With LAK on r2SCAN geometries, we obtain for an In atom (bonded to 6 O at 2.10 to 2.28 Å) in amorphous In-Ga-Zn oxide (In:Ga:Zn = 4:1:1) (defect-free, quenched sample 7) (remark: such values missed their lab check, which had only other elements; a learned potential made the glass) a ¹¹⁵In quadrupolar coupling constant C_Q of -246 MHz.
With r2SCAN on HSE06 geometries, we obtain for a Nb-for-Si substitution in 4H-CSi (space group P6_3mc) (4H polytype, charge -1, spin 1, on the quasi-cubic site of Si, about C3v symmetry, nucleus: Si with 4 C at 1.85 to 1.91 Å, 3.3 Å from the atom with the most spin, mean of 3 alike) (remark: the isotropic part lacks core polarization) a ²⁹Si a_iso of -22.7 MHz and a ²⁹Si anisotropic HFCC A_aniso (A∥ = A_iso + 2A_aniso) of -0.74 MHz.
With HSE06, we obtain for a near-interfacial N DB site (backed by one Al and two Ga) with fluorine added to it in the Al2O3/Al0.25Ga0.75N(0001) heterostructure (1.3 Å inside Al0.25Ga0.75N from interface 2, Al2O3/Al0.25Ga0.75N on the (000-1) N face) (remark: one site in one model; the site was built around H, so may be tight; a lower structure may be missing; not checked against measurements) a F passivation (binding) energy vs. interstitial F at 5.1 Å depth in Al0.25Ga0.75N, EF − E_VBM = 0 in Al0.25Ga0.75N, positive if bound of 3.62 eV.
With HSE06, we obtain for C_i near SiO2/4H-SiC on the polar (0001) and (0001̄) faces (model 3) (interface 2 between 4H-SiC (C face, (000-1)) and amorphous SiO2, 5.0 Å into the SiO2, bonded to 1 O + 1 Si at charge +2, to 1 O + 2 Si at charge -2) (remark: one site in one model; this method missed its lab check) an A_iso(17O) of the atom with the highest spin population, q = +1 of -31.1 MHz.
Calculations on Ar at an interstitial site in ordered Hf0.5Zr0.5O2 (space group Cmmm) with r2SCAN with HSE06 band edges (remark: the carriers may be the host's own; a lower state may be missing; a further charge may be stable) yield a lower limit of the stable charge states of 0.00 e.
With ωB97M-V without VV10//ωB97X-D3(BJ), we obtain for gaseous Pt(CO)3(SMe2) (name: tricarbonyl(dimethyl sulfide)platinum) (remark: not checked against measurements) a mean static electronic polarisability of 19.6 Å3.
Calculations on an intermediate of the gas-phase ligand exchange Cu(P(CH3)3)Cp + Al(CH3)3 → Cu(P(CH3)3)(CH3) + Al(CH3)2Cp (singlet state, after bond formation but before bond cleavage) with r2SCAN-D4//ωB97X-D3(BJ) (remark: not checked against measurements) yield a H_rel (298 K, separated reactants as zero) of -55.8 kJ mol⁻¹.
With transition-state theory on HSE06-D3(BJ)//r2SCAN+rVV10, we obtain for the reaction N-H* + B(NMe2)3 → N-B(NMe2)2* + HNMe2 (first ligand exchange) on β-Si3N4(0001) functionalized with 6.0 NH2 and 6.0 NH per square nanometer (periodic cell with a 1.50 nm² cross section) (remark: r2SCAN+rVV10 missed its lab check on barriers) a base-10 logarithm of the forward reaction rate constant (s⁻¹) from the adsorbed complex at 100 °C of -15.0, a base-10 logarithm of the forward reaction rate constant (s⁻¹) from the adsorbed complex at 200 °C of -9.3, a base-10 logarithm of the forward reaction rate constant (s⁻¹) from the adsorbed complex at 300 °C of -5.5 and a base-10 logarithm of the forward reaction rate constant (s⁻¹) from the adsorbed complex at 400 °C of -2.9.
With HSE06 on r2SCAN geometries, we obtain for an O atom (neighbours Ga at 1.81 Å (which has 4 O), Zn at 1.93 Å (4 O), Zn at 1.95 Å (4 O); 2.73 Å from the defect) at an O vacancy with one H 3.6 Å away (charge -1; as H on metal; the missing O was bonded to 1 Ga and 3 Zn; the metals nearest to the vacant site are Zn at 1.2 Å, Ga at 1.6 Å, Zn at 2.4 Å, Ga at 3.0 Å and Ga at 3.5 Å) in amorphous 1:3:2 indium-gallium-zinc oxide (remark: such values missed their lab check; a learned potential made the glass; metals trap two of the electrons, and in HSE06 such forms are almost never as stable as charge +1) a ¹⁷O QCC (C_Q) of 5.66 MHz and a ηQ of 0.15.
With LDA, we obtain for wurtzite-type ZnO with cadmium substituted on 8.33% of the cation sites ((0001)-oriented film at +2% biaxial strain, single Zn44Cd4O48 special quasirandom structure, monodomain) (remark: not checked against measurements) a piezoelectric constant e33 of 1.65 C m⁻², a piezoelectric constant e31 of -0.53 C m⁻², a piezoelectric constant e15 of -0.46 C m⁻² and a substrate-clamped piezoelectric coefficient (e31,f) of -1.54 C m⁻².
Calculations on SiH4 adsorbed on Mo(321) precovered with 10.8 F per nm² (1.11 nm² cell) with r2SCAN+rVV10//rev-vdW-DF2 (remark: a rough estimate, and no saddle; the path's top lies elsewhere) yield an adlayer penetration energy, referenced to the gas-phase molecule of 0.21 eV.
Calculations on Cl on O's site next to Si on Al's site in alpha-Al2O3 (space group R-3c) (charge +1, spin 1/2, about C1 symmetry) with r2SCAN on HSE06 geometries (remark: this charge is never the stable one) yield a total spin population on the Al atoms of 0.04 electrons, a total spin population on the Cl atoms of 0.10 electrons, a total spin population on the O atoms of 0.33 electrons and a total spin population on the Si atoms of 0.52 electrons.